Computed values

DFT (PBEsol) gives a single O adatom on the V(110) surface a nearest-neighbour distance to V at the preferred adsorption site of 1.87 Å, a height above the topmost atom of the clean surface at the most stable adsorption site of 1.12 Å, a Bader charge at the preferred adsorption site of -1.15 e and an adatom local spin magnetic moment, magnitude, by Hirshfeld analysis at the energetically most favourable site of 0.00 μB.